First-principles data

Calculations on an osmium atom occupying a hafnium lattice site in m-HfO2 (charge +3, spin 1/2, about C1 symmetry, nucleus: O with 1 Os at 1.84 Å and 2 Hf at 2.31 Å, 1.84 Å from the atom with the most spin) with PBEsol on HSE06 geometries yield an isotropic ¹⁷O hyperfine coupling a of -2.99 MHz, an axial ¹⁷O hyperfine coupling b (A∥ = a + 2b) of -15.3 MHz, a quadrupole coupling eQVzz/h of ¹⁷O of -5.02 MHz and a net spin on the atom (in its Voronoi cell) of 0.093 electrons.
Calculations on the reaction CH3N(CH2)CH2CH(CH3)O* → CH3NCH2CH(CH3)O* + CH2* on Al/Cu-terminated θ-CuAl2(101) with harmonic transition-state theory on r2SCAN+rVV10//rev-vdW-DF2 (remark: the same calculation in rev-vdW-DF2 missed its lab check on barriers) yield a log10 of the backward rate constant in s⁻¹ (300 °C, per site at unit coverages) of -1.0.
With RPBE, we obtain for grain-boundary diffusion of Cl in the Σ9 (114)[1-10] symmetric tilt boundary of bcc Mo (remark: the same calculation in r2SCAN missed its lab check) a migration barrier of the pair of substitutional Cl and a vacancy on Mo sites (along [1-10]) of 1.33 eV, a migration barrier of the pair of substitutional Cl and a vacancy on Mo sites (along [22-1]) of 1.48 eV, a migration barrier of the Cl interstitial or interstitialcy (along [1-10]) of 1.23 eV and a migration barrier of the Cl interstitial or interstitialcy (along [22-1]) of 3.07 eV.
With PBEsol on rescaled r2SCAN geometries, we obtain for sulfur in an interstitial position in MoSi2 [I4/mmm, no. 139] (favoured position for S, neighbours 3 Si and 3 Mo, strong Si relaxation off the ideal lattice, S supplied by S2 gas) (remark: not checked against measurements) a solution energy (without zero-point energy) of 5.29 eV and a solution energy (with zero-point energy from r2SCAN) of 5.34 eV.